- an O vacancy near the interface of amorphous Al2O3 on amorphous InGaZnO4, 6.4 Å into the amorphous InGaZnO4 from interface 1, at a site bonded to 2 In + 2 Zn: r2SCAN meta-GGA (remark: one site in one model; shallow levels aren't counted; the defect moves or rebonds away from this site; a lower structure may be missing) thermodynamically stable charge state for all Fermi levels in the gap of amorphous InGaZnO₄ 2 e
- O-vacancy defect near the interface of an amorphous SiO₂ film on amorphous InGaZnO₄, within non-crystalline SiO₂, 0.3 Å from interface no. 1: r2SCAN meta-GGA (remark: one site in one model; shallow levels aren't counted; a nearby site is lower; a lower state of another sort isn't counted) thermodynamically stable charge state for all Fermi levels in the gap of amorphous InGaZnO₄ 2 e
- O-vacancy defect near the interface of an amorphous HfO₂ film on amorphous InGaZnO₄, site with 1 Ga and 2 Zn neighbors in amorphous InGaZnO₄, 1.4 Å away from interface 1: HSE06 hybrid DFT (remark: one site in one model; shallow levels aren't counted; includes a wider rearrangement of the stack; a lower structure may be missing) thermodynamically stable charge state for all Fermi levels in the gap of amorphous InGaZnO₄ 2 e